| formula | case | functional | remark | quadrupole coupling C_Q of ²H [MHz] | field-gradient asymmetry η |
|---|---|---|---|---|---|
| amorphous InGaZnO4 (cooled at 3 K/ps) | H atom (neighbours Zn at 1.81 Å (which has 4 O), In at 1.89 Å (5 O); nearest O at 2.72 and 2.76 Å) at an O vacancy holding one H (charge +1; as H on metal; the missing O was bonded to 2 In, 1 Ga and 1 Zn; nearest metals In at 2.1 Å, Zn at 2.2 Å, Ga at 2.2 Å, In at 2.8 Å and Ga at 3.3 Å) | HSE06 on r²SCAN geometries | such values missed their lab check, which had only other elements; a learned potential made the glass; includes a lasting rearrangement of the glass | 0.056 | 0.21 |